Simulation summary

When CoSnF4 in P21/c is calculated with r²SCAN+U+rVV10, the V/N is 13.8 Å³/atom. We ran DFT (r2SCAN) on Ti5C2S in No. 59 and found that its V/N is 13.6 Å³/atom. When YCoAl4 in No. 51 is calculated with DFT (r2SCAN), the V/N is 16.8 Å³/atom. We ran DFT (r2SCAN) on Zn3AlCrN4 in No. 10 and found that its V/N is 10.7 Å³/atom. We ran r²SCAN+rVV10 on ordered MgSe0.6S0.4 in No. 139 and found that its V/N is 23.3 Å³/atom. When Mo2SiO7 in No. 2 is calculated with r²SCAN+rVV10, the V/N is 13.8 Å³/atom. When ScTiOsO6 in No. 102 is calculated with r²SCAN+U, the V/N is 11.1 Å³/atom. When Li2Mg2NiMnMo2O8 in No. 21 is calculated with r²SCAN+U, the V/N is 9.8 Å³/atom. When SrNi6PtAl6O18 in No. 148 is calculated with hybrid DFT (HSE06), the V/N is 9.6 Å³/atom. We ran r²SCAN+rVV10 on GaSiBO5 in No. 14 and found that its V/N is 11.4 Å³/atom. When Ba2ZnZrS5 in No. 2 is calculated with DFT (r2SCAN), the V/N is 25.4 Å³/atom. We ran DFT (r2SCAN) on Zn2Ga2O5 in No. 139 and found that its V/N is 11.9 Å³/atom. We ran DFT (r2SCAN) on TiMoSi2 in No. 26 (spin-unpolarized) and found that its V/N is 14.2 Å³/atom. When TaRhCu in No. 63 is calculated with DFT (r2SCAN), the V/N is 14.9 Å³/atom. We ran DFT (r2SCAN) on Ba2SnMo2N4 in No. 2 and found that its V/N is 20.8 Å³/atom. We ran r²SCAN+rVV10 on K2TiO2Se in No. 63 and found that its V/N is 19.7 Å³/atom.